Computed values

| Crystal | Symmetry | System | Functional | Result |
|---|---|---|---|---|
| Cs2MgPbSe4 | I-42m, no. 121 | - | DD-RSH-CAM | calculated energy gap 2.76 eV |
| In2ScAsS3 | Cm, no. 8 | - | GGA-PBEsol | bulk modulus 22 GPa |
| Li6S2Se | I4/mmm, no. 139 | (001) biaxial strain, ε = +1.5% | r2SCAN meta-GGA | strain perpendicular to the (001) plane -0.664 % |
| Ba2SrO3 | Cmcm, no. 63 | at 1.5 GPa | rigid-ion Morse (force field) | volume per atom 19.2 Å3/atom |